First-principles data

r²SCAN+rVV10 predicts that the reaction SiCl4(g) → SiCl3* + Cl* (dissociative adsorption; SiCl3 goes to the Ge atom and Cl to the Si atom) at the two atoms of one dimer (bare Si and bare Ge) on otherwise H-covered Si(001)-2×1 (2.36 nm² cell) has a zero-point correction to the activation barrier (from the adsorbed state) of 0.00 eV, a zero-point correction to the transition-state energy (relative to the separated reactants) of 0.01 eV, a zero-point correction to the adsorption energy before reaction of 0.01 eV and a zero-point correction to the reaction energy (from the separated reactants to the product) of 0.03 eV.
r²SCAN+rVV10 gives the reaction CH3* + H* → CH4(g) (recombinative desorption) at two neighbouring rebonded atoms at a step's foot (Si-CH3 and Si-H) on Si(001)-(2×1) with SB steps having rebonded edges and H passivation away from the reaction site (surface supercell of 4.73 nm²) a zero-point correction to the activation barrier of -0.12 eV.